With r2SCAN meta-GGA, we obtain for a Zn atom (bonded to 4 O; 3.78 Å from the defect) at an O vacancy holding one H (charge +1; as H on metal; the missing O was bonded to 2 In and 2 Zn; nearest metals Zn at 1.7 Å, In at 2.5 Å, In at 2.7 Å, Zn at 2.8 Å and Ga at 3.1 Å) in a-In–Ga–Zn–O with cation ratio In:Ga:Zn = 5:1:3 (remark: not checked against measurements; a learned potential made the glass; includes a lasting rearrangement of the glass; without the cell's charged background, about 0.2 eV higher per unit of positive charge; with the core hole its sign may differ) an initial-state Zn 1s binding-energy shift (relative to its element's mean in the defect-free film) of -0.16 eV and an initial-state Zn 1s binding-energy shift (relative to the same atom without the defect) of -0.12 eV.
With r2SCAN meta-GGA, we obtain for a Zn atom (bonded to 5 O; to 4 O without the defect; 3.79 Å from the defect) at an O vacancy (charge +2; the missing O was bonded to 1 In, 1 Ga and 1 Zn; nearest metals Zn at 1.7 Å, Ga at 2.0 Å, In at 2.3 Å, Ga at 2.6 Å and Ga at 2.8 Å) in amorphous In-Ga-Zn oxide (In:Ga:Zn = 1:3:2) (remark: not checked against measurements; a learned potential made the glass; without the cell's charged background, about 0.2 eV higher per unit of positive charge; with the core hole its sign may differ) an initial-state Zn 1s binding-energy shift (relative to its element's mean in the defect-free film) of -0.22 eV and an initial-state Zn 1s binding-energy shift (relative to the same atom without the defect) of 0.06 eV.